Calculated properties

Crystal & Symmetry & Case & Theory & Result \\
\hline
Mo4GaC2As & P-6m2 & - & PBEsol & volume 13 Å³ per atom \\
Rh$_2$NiAl & P4/mmm & - & HSE06 & elastic constant C13 190.9 GPa; elastic constant C33 302.9 GPa; elastic constant C44 158.7 GPa; Poisson's ratio (Hill average) 0.294; longitudinal speed of sound in a polycrystal 6.278 km/s; transverse speed of sound in a polycrystal 3.393 km/s \\
Ni$_2$PtAl$_3$ & Cmmm & at the lattice parameters of Ni$_2$CuAl$_3$ & r²SCAN & lowest optical phonon at the zone centre (negative if imaginary) 97.27 cm⁻¹ \\
Mg$_2$InSc$_3$Cu$_6$ & Immm & - & PET-OMat-S (machine-learned potential) & bulk modulus 83 GPa \\